IrMgIn3 (Pm-3m, #221)
functional: PBEsol
wavenumber of the lowest-lying optical phonon at the Brillouin zone centre (negative if imaginary): 45.58 cm-1